Calculated properties

When Tl2VSCl5 in I4mm, no. 107 ((001) in-plane biaxial strain of +3%) is calculated with HSE06 hybrid DFT, the computed smallest direct gap is 2.040 eV, the E_strained − E_unstrained is 2.042 meV per atom and the mean in-plane stress (negative in compression) is 0.433 GPa.